Simulation summary

gaseous NiBr2⁻, doublet, anion of: nickel dibromide / ωB97X-D3(BJ) / Ni(center)–Br(ligand) distance: 2.292 Å / angle subtended at Ni by two Br atoms: 180 degrees